First-principles data

formula	symmetry	case	theory	remark	result
Cu2SrSe4	No. 88	biaxially strained by +1.2% in the (001) plane	PET-OMat-S (machine-learned potential)	-	strain energy 1.877 meV atom⁻¹; mean in-plane stress (negative in compression) 1.006 GPa
GaIn3TeSe2S	No. 10	strained +0.75% in shear between [100] and [010]	rev-vdW-DF2	-	strain energy 0.110 meV atom⁻¹; stress in shear 0.161 GPa
Zn2Hg2SSe3	P3m1	+0.8% biaxial strain in the (0001) plane	PET-MAD-S 1.6 (machine-learned potential)	-	strain energy 0.958 meV atom⁻¹; mean in-plane stress (negative in compression) 0.752 GPa
NiCr5Nb6	No. 71	-2.4% uniaxial deformation along [001]	MACE-MPA-0 (machine-learned potential)	-	strain energy 3.170 meV atom⁻¹; σ_uniaxial (tensile > 0) -2.854 GPa
Nb5Ta2	No. 139	biaxially strained by -2% in the (001) plane	PET-MAD-S 1.6 (machine-learned potential)	-	strain energy 4.999 meV atom⁻¹; mean in-plane stress (negative in compression) -2.374 GPa
L12 Al3Ti	No. 221	biaxially strained by +0.75% in the (001) plane	MACE-MPA-0 (machine-learned potential)	-	strain energy 0.971 meV atom⁻¹; mean in-plane stress (negative in compression) 1.313 GPa
Zn5NiTi	No. 123	+2.4% (001) biaxial strain, out-of-plane dimension fixed	r2SCAN meta-GGA	doubtful	strain energy 10.41 meV atom⁻¹
HgCd5O6	No. 12	biaxially strained by +1.6% in the (001) plane	SevenNet-0 (machine-learned potential)	-	strain energy 3.871 meV atom⁻¹; mean in-plane stress (negative in compression) 2.768 GPa